r2SCAN linear response, Monte Carlo predicts that NiFe$_{10}$O$_{16}$ (nickel iron oxide) [C222$_1$] has a linear-response Curie temperature T$_C$ of 934 K.

r2SCAN linear response, Monte Carlo gives Fe$_2$O$_3$ (iron oxide) [P$\bar{1}$] a linear-response Curie temperature T$_C$ of 951 K. In the lab, Fe2O3 (phase not stated) shows a Curie temperature of 948 K (ferrimagnetic form).